DFT results

Within ωB97X-D3(BJ), gaseous mmp (name: 1-methoxy-2-methyl-2-propoxyl radical) is found to have a minimum C-H bond length of 1.099 Å, a maximum bond length d_max(C–H) of 1.107 Å, a minimum C-O bond length of 1.380 Å, a maximum bond length d_max(C–O) of 1.413 Å, a r_min(C–C bond) of 1.530 Å and a bond length r_max(C–C) of 1.563 Å.
Within ωB97X-D3(BJ), gaseous Hdmamp (name: 1-dimethylamino-2-methyl-2-propanol) is found to have a minimum C-H bond length of 1.099 Å, a maximum bond length d_max(C–H) of 1.111 Å, a minimum C-N bond length of 1.456 Å, a maximum bond length d_max(C–N) of 1.466 Å, a r_min(C–C bond) of 1.532 Å and a bond length r_max(C–C) of 1.541 Å.
gaseous Me2C=CH2 (name: isobutene) was studied in ωB97X-D3(BJ), where its minimum C-H bond length equals 1.085 Å, its maximum bond length d_max(C–H) equals 1.095 Å, its r_min(C–C bond) equals 1.329 Å and its bond length r_max(C–C) equals 1.505 Å.
Within ωB97X-D3(BJ), gaseous Si2H5(NiPr2)⁻ (doublet, anion of: (diisopropylamino)disilane) (remark: the ion is at best metastable) is found to have a minimum C-H bond length of 1.101 Å, a maximum bond length d_max(C–H) of 1.106 Å, a bond distance R(C-C) of 1.538 Å, a d(C-N) of 1.460 Å, a d(Si-N) of 1.820 Å and a minimum Si-H bond length of 1.505 Å.
gaseous Et2S⁺ (doublet, cation of: diethyl sulfide) was studied in ωB97X-D3(BJ), where its minimum C-H bond length equals 1.099 Å, its maximum bond length d_max(C–H) equals 1.106 Å, its bond distance R(C-C) equals 1.524 Å and its d(C-S) equals 1.781 Å.
Within ωB97X-D3(BJ), gaseous MeN=CH2 (name: N-methylmethanimine) is found to have a minimum C-H bond length of 1.090 Å, a maximum bond length d_max(C–H) of 1.099 Å, a minimum C-N bond length of 1.259 Å and a maximum bond length d_max(C–N) of 1.451 Å.
Within ωB97X-D3(BJ), gaseous EtC≡CEt⁺ (doublet, cation of: 3-hexyne) is found to have a minimum C-H bond length of 1.098 Å, a maximum bond length d_max(C–H) of 1.114 Å, a r_min(C–C bond) of 1.252 Å and a bond length r_max(C–C) of 1.531 Å.
gaseous OtBu⁻ (singlet, anion of: tert-butoxyl radical) was studied in ωB97X-D3(BJ), where its minimum C-H bond length equals 1.104 Å, its maximum bond length d_max(C–H) equals 1.110 Å, its bond distance R(C-C) equals 1.561 Å and its d(C-O) equals 1.351 Å.
gaseous EtCp⁺ (triplet, cation of: ethylcyclopentadienyl radical) was studied in ωB97X-D3(BJ) (remark: a ground state's spin is unsure), where its minimum C-H bond length equals 1.092 Å, its maximum bond length d_max(C–H) equals 1.108 Å, its r_min(C–C bond) equals 1.412 Å and its bond length r_max(C–C) equals 1.525 Å.
Within ωB97X-D3(BJ), gaseous HNEtMe (name: ethylmethylamine) is found to have a minimum C-H bond length of 1.101 Å, a maximum bond length d_max(C–H) of 1.113 Å, a bond distance R(C-C) of 1.522 Å, a d(C-N) of 1.457 Å and a d(N-H) of 1.014 Å.
Within ωB97X-D3(BJ), gaseous PGMEA (name: 1-methoxy-2-propyl acetate) is found to have a minimum C-H bond length of 1.096 Å, a maximum bond length d_max(C–H) of 1.109 Å, a minimum C-O bond length of 1.207 Å, a maximum bond length d_max(C–O) of 1.446 Å, a r_min(C–C bond) of 1.508 Å and a bond length r_max(C–C) of 1.525 Å.
gaseous HNEt2⁺ (doublet, cation of: diethylamine) was studied in ωB97X-D3(BJ), where its minimum C-H bond length equals 1.099 Å, its maximum bond length d_max(C–H) equals 1.113 Å, its bond distance R(C-C) equals 1.521 Å, its d(C-N) equals 1.440 Å and its d(N-H) equals 1.022 Å.
gaseous IMe (name: 1,3-dimethylimidazol-2-ylidene) was studied in ωB97X-D3(BJ), where its minimum C-H bond length equals 1.087 Å, its maximum bond length d_max(C–H) equals 1.101 Å, its minimum N-C bond length equals 1.363 Å, its maximum bond length d_max(N–C) equals 1.451 Å and its bond distance R(C-C) equals 1.356 Å.
gaseous toluene was studied in ωB97X-D3(BJ), where its minimum C-H bond length equals 1.095 Å, its maximum bond length d_max(C–H) equals 1.103 Å, its r_min(C–C bond) equals 1.396 Å and its bond length r_max(C–C) equals 1.511 Å.
Within ωB97X-D3(BJ), gaseous CH3CF=CH2 (name: 2-fluoropropene) is found to have a minimum C-H bond length of 1.081 Å, a maximum bond length d_max(C–H) of 1.093 Å, a r_min(C–C bond) of 1.321 Å, a bond length r_max(C–C) of 1.490 Å and a d(C-F) of 1.356 Å.
gaseous HiPr-amd (name: N,N'-diisopropylacetamidine) was studied in ωB97X-D3(BJ), where its minimum C-H bond length equals 1.099 Å, its maximum bond length d_max(C–H) equals 1.107 Å, its r_min(C–C bond) equals 1.518 Å, its bond length r_max(C–C) equals 1.531 Å, its minimum C-N bond length equals 1.275 Å and its maximum bond length d_max(C–N) equals 1.458 Å.
gaseous PhEt (name: ethylbenzene) was studied in ωB97X-D3(BJ), where its minimum C-H bond length equals 1.095 Å, its maximum bond length d_max(C–H) equals 1.102 Å, its r_min(C–C bond) equals 1.396 Å and its bond length r_max(C–C) equals 1.533 Å.
gaseous NC4H8⁻ (singlet, anion of: the neutral radical of the pyrrolidino ligand) was studied in ωB97X-D3(BJ), where its minimum C-H bond length equals 1.104 Å, its maximum bond length d_max(C–H) equals 1.140 Å, its r_min(C–C bond) equals 1.547 Å, its bond length r_max(C–C) equals 1.565 Å and its d(C-N) equals 1.426 Å.
Within ωB97X-D3(BJ), gaseous C2H5F⁺ (doublet, cation of: fluoroethane) is found to have a minimum C-H bond length of 1.088 Å, a maximum bond length d_max(C–H) of 1.093 Å, a d(C–C) of 1.879 Å and a d(C-F) of 1.290 Å.
Within ωB97X-D3(BJ), gaseous NEt⁻ (doublet, anion of: ethylnitrene) is found to have a minimum C-H bond length of 1.096 Å, a maximum bond length d_max(C–H) of 1.122 Å, a d(C–C) of 1.560 Å and a d(C-N) of 1.401 Å.
Within ωB97X-D3(BJ), gaseous pyrrolidine⁺ (doublet, cation of: pyrrolidine) is found to have a minimum C-H bond length of 1.098 Å, a maximum bond length d_max(C–H) of 1.113 Å, a r_min(C–C bond) of 1.532 Å, a bond length r_max(C–C) of 1.537 Å, a d(C-N) of 1.442 Å and a d(N-H) of 1.020 Å.
gaseous MeCp (name: methylcyclopentadienyl radical) was studied in ωB97X-D3(BJ), where its minimum C-H bond length equals 1.091 Å, its maximum bond length d_max(C–H) equals 1.104 Å, its r_min(C–C bond) equals 1.363 Å and its bond length r_max(C–C) equals 1.491 Å.
Within ωB97X-D3(BJ), gaseous α-terpinene⁺ (doublet, cation of: 1-isopropyl-4-methyl-1,3-cyclohexadiene) is found to have a minimum C-H bond length of 1.094 Å, a maximum bond length d_max(C–H) of 1.109 Å, a r_min(C–C bond) of 1.394 Å and a bond length r_max(C–C) of 1.546 Å.
gaseous i-C3F7OCH3⁺ (doublet, cation of: heptafluoroisopropyl methyl ether) was studied in ωB97X-D3(BJ), where its minimum C-H bond length equals 1.095 Å, its maximum bond length d_max(C–H) equals 1.105 Å, its minimum C-O bond length equals 1.335 Å, its maximum bond length d_max(C–O) equals 1.445 Å, its minimum C-F bond length equals 1.311 Å and its maximum bond length d_max(C–F) equals 1.325 Å.
Within ωB97X-D3(BJ), gaseous C2H5Cl⁺ (doublet, cation of: chloroethane) is found to have a minimum C-H bond length of 1.087 Å, a maximum bond length d_max(C–H) of 1.098 Å, a d(C–C) of 1.614 Å and a d(C-Cl) of 1.718 Å.
Within ωB97X-D3(BJ), gaseous iPr⁺ (singlet, cation of: isopropyl radical) is found to have a minimum C-H bond length of 1.089 Å, a maximum bond length d_max(C–H) of 1.117 Å and a bond distance R(C-C) of 1.437 Å.